Simulation summary

Crystal & Functional & Remark & ΔE‡ from the separately adsorbed reactants [eV] \\
\hline
surface reaction RhCl(CO)2(ads) + AlI2(ads) → Rh(CO)2(ads) + AlClI2(ads) on Al/Rh-terminated RhAl(110) & r2SCAN+rVV10//rev-vdW-DF2 & the same calculation in rev-vdW-DF2 missed its lab check; a pose with a barely broken bond is lower; close to its periodic image, so may depend on the cell's size & 0.41 \\